With rev-vdW-DF2, we obtain for the band of the symmetric N-C stretch of CH3 bonded to N (2 modes per cell) at the reacting site after the step O-Mo(NMe2)3* → O-MoH(NMe2)2* + MeN=CH2 (earlier: Mo(NMe2)4 binds at O-H and loses NMe2 as HNMe2) on α-cristobalite SiO2(101) slab bearing 4.9 single silanols (≡Si-OH) per square nanometer of surface (cell covering 1.6 square nanometres) (remark: the product may have lower forms) an average length of the stretching bonds of 1.464 angstrom.
Calculations on the band of the symmetric C-H stretch of CH3 bonded to O (3 modes per cell) at the reacting site after the step Si-H* + Hf(OMe)4 → Si-Hf(OMe)3* + MeOH on Si(100)-(2×1)-H phase with all dimers doubly occupied as H–Si–Si–H (cell covering 1.2 square nanometres) with rev-vdW-DF2 (remark: the product may have lower forms) yield an average length of the stretching bonds of 1.104 angstrom.